Calculated properties

DFT (r2SCAN) gives TaMo7Ga4C4 (No. 187) (middle impurity pair) a shortest distance between the two Ta atoms of 4.096 Å.
DFT-PBEsol predicts that ZrNbMo (Imma) has a density of states within about 0.4 eV of the Fermi level of 1.046 states/eV per atom, a shear modulus (Hill average) of 54.19 GPa, a Young's modulus (Hill average) of 147.3 GPa and a Poisson's ratio (Hill average) of 0.359.
DFT-PBEsol predicts that the (11-20) surface of Cs4BeP2 (R-3m) (14.9 Å film) has an electron affinity of 1.63 eV.
rev-vdW-DF2 predicts that Ti3Se5Te (No. 157) has an energy of formation of -1.08 eV/atom.